First-principles data

Formula, Space group, Case, Method, Remark, Result
AgCu4Al3, P3m1, "(11-20) surface, 5.5 Å film", BEEF-vdW, "doubtful: the k-mesh, or the interpolation on it, may be too coarse", electronic density of states near the Fermi level (within about 0.2 eV) 0.372 states/eV per atom
PdF3, R-3c, "neutral Pd vacancy defect, 32-atom host supercell", TPSS, -, electronic density of states near the Fermi level (within about 0.4 eV) 0.793 states/eV per atom
SrRh2Bi2(100), P21/m, 9.6 Å thin film, r2SCAN meta-GGA, -, surface energy γ 0.65 J m-2
Ta2NbW3, Cmmm, "(010) surface, 20.4 Å film", r2SCAN+D3(BJ), -, electronic density of states near the Fermi level (within about 0.2 eV) 0.773 states/eV per atom
La3Au2Ag3, P-62m, -, HSE06 hybrid DFT, -, electronic density of states near the Fermi level (within about 0.2 eV) 0.627 states/eV per atom
In2Ga3P4As(100), Imm2, 4.0 Å thin film, HISS, -, valence band maximum below the vacuum level 5.92 eV
Ti2AlO5, Cmcm, "(001) surface, 14.5 Å film", HSE06 hybrid DFT, -, electronic density of states near the Fermi level (within about 0.2 eV) 0.393 states/eV per atom
CsCl-type CoSi, Pm-3m, "Zn-for-Co substitution, 1 out of 16", DFT-LDA, doubtful, ΔE_sub 2.74 eV